Computed values

crystal; space group; method; remark; energy of mixing from Rb2NaBi and Rb2NaAs in the P63/mmc structure [meV/atom]
AsBiNa2Rb4; C2/m, no. 12; HSEsol; doubtful: it includes the strain energy of another functional's geometry; 10.12